Formula	Space group	Method	E<sub>form</sub> [eV atom⁻¹]
CrLa<sub>2</sub>N<sub>3</sub>	Immm	DFT-r2SCAN	-1.26
Au<sub>2</sub>AgMg<sub>3</sub>	P-3m1	DFT-r2SCAN	-0.49
Np<sub>2</sub>UCs<sub>3</sub>S<sub>6</sub>	C2/m	r2SCAN+rVV10	-1.88
Mn<sub>8</sub>Mo<sub>3</sub>Nb	P3m1	DFT-r2SCAN	0.06
BaGeN<sub>2</sub>	I-42d	DFT-r2SCAN	-0.63
PtPdGe<sub>2</sub>	Pmc2<sub>1</sub>	DFT-r2SCAN	-0.45
CsAcC<sub>2</sub>O<sub>6</sub>	C2/c	DFT-r2SCAN	-2.32
BaCaGe	P4/nmm	DFT-r2SCAN	-0.72